monoclinic Ba2GeSe4 (P2_1/m) by r2SCAN => m_e* 0.43 m0
tetragonal Fe6Co2MnNi (P4mm) by MACE-MPA-0 (machine-learned potential) => elastic modulus C44 132.1 GPa, polycrystalline Poisson's ratio ν (Hill average) 0.291, polycrystalline longitudinal elastic wave velocity v_l 5.819 km/s, transverse wave speed c_T in a polycrystalline solid 3.161 km/s, Debye temperature from elastic constants 463.5 K